Computed values

Within PET-OMat-S (machine-learned potential), Y₄RuCu₃ (No. 123) is found to have a lowest q = 0 optical phonon frequency ν_opt (minus sign if imaginary) of 53.13 cm-1.
Within GGA-PBEsol, Sr2CaInC (P4/mmm) is found to have an intraband plasma frequency ωp (isotropic average) of 2.454 eV, a Drude ħω_p (ab-plane component) of 2.483 eV, a Drude plasma energy ħω_p along the c axis of 2.394 eV, a direction-averaged ρλ of 15.90 10⁻¹⁶ Ω m², a bulk resistivity × MFP, basal plane of 15.61 10⁻¹⁶ Ω m² and a ρλ along the c-axis of 16.50 10⁻¹⁶ Ω m².
Within r2SCAN meta-GGA, SrSn4Se5 (Immm) (-3% uniaxial strain along [010]) is found to have a lowest q = 0 optical phonon frequency ν_opt (minus sign if imaginary) of -40.33 cm-1.
Within GGA-PBEsol, Mg₅S₄Te (No. 119) (+2% biaxial strain parallel to (001)) is found to have a cell volume per atom of 24.6 Å³ per atom.
CsRbLi₃I₅ (No. 8) was studied in r2SCAN meta-GGA, where its calculated Eg^dir equals 4.577 eV.
Mg₂Ge₃O₈ (No. 12) was studied in GGA-PBEsol, where its directionally averaged hole effective mass (harmonic mean) equals 2.641 m0, its Voigt–Reuss–Hill shear modulus equals 55.91 GPa, its aggregate Young's modulus Y (VRH) equals 149.1 GPa, its isotropic Poisson ratio (VRH) equals 0.333, its longitudinal acoustic velocity (polycrystalline average) equals 6.798 km s⁻¹ and its S-wave velocity of the polycrystalline material equals 3.401 km s⁻¹.
V3Mn2Fe (P4/mmm) was studied in GGA-PBEsol, where its E_form equals -0.28 eV/atom.
Within r2SCAN meta-GGA, Ba₂AgCuSb₂ (No. 187) (using the Ba₂AgCuAs₂ cell parameters) is found to have a mean nearest-neighbour (NN) spacing of 2.878 angstrom and an average distance from the Sb site to its 3 nearest neighbors of 2.599 angstrom.
Within MVS, CsCu₂BiCl₆ (No. 148) (external pressure of 0.5 GPa) is found to have a calculated Eg^dir of 2.696 eV.
TiSi₂C₃ (No. 156) (-3% [0001] uniaxial strain, lateral dimensions fixed) was studied in TM, where its total energy per atom referenced to zero strain equals 14.07 meV/atom and its uniaxial stress (+ tensile, − compressive) equals -13.53 GPa.
LiCuH (No. 123) was studied in r²SCAN+SOC, where its E_form equals 0.06 eV/atom.
Within PET-MAD-S 1.6 (machine-learned potential), TiV₃In₂C₂ (No. 156) is found to have a lowest q = 0 optical phonon frequency ν_opt (minus sign if imaginary) of 64.67 cm-1.